First-principles data

According to DFT-LDA, palladium barium arsenide (PdBaAs) [P-6m2] (at the lattice parameters of LiBaAs) has a bulk modulus of 60 GPa. At the PET-MAD-S 1.6 (machine-learned potential) level, Ti6SiSn2 [P-62m] shows a bulk modulus of 110 GPa. At the MACE-MPA-0 (machine-learned potential) level, tantalum palladium antimonide (Ta6PdSb) [Pm-3] shows a bulk modulus of 231 GPa. At the MACE-MPA-0 (machine-learned potential) level, MgSnPAs [R3m] shows a bulk modulus of 47 GPa. According to HSE06 hybrid DFT, NiNb intermetallic [P21/m] has a bulk modulus of 204 GPa. At the r2SCAN meta-GGA level, Cd3SnS3Se [R3m] shows a bulk modulus of 73 GPa. According to DFT (PBEsol), Ni2CuAl [I4/mmm] has a bulk modulus of 188 GPa. At the DFT (PBEsol) level, sodium barium arsenide (NaBaAs) [F-43m] shows a bulk modulus of 28 GPa. At the MACE-MPA-0 (machine-learned potential) level, RhIn2 intermetallic [Cmc21] shows a bulk modulus of 73 GPa. According to DFT (PBEsol), RbLi2SeCl [I4mm] has a bulk modulus of 17 GPa. At the DFT (PBEsol) level, Ca2Co3Ag intermetallic [R-3m] shows a bulk modulus of 92 GPa. According to PET-MAD-S 1.6+D3(BJ) (machine-learned potential), potassium lithium fluoride (KLi2F3) [Immm] has a bulk modulus of 56 GPa.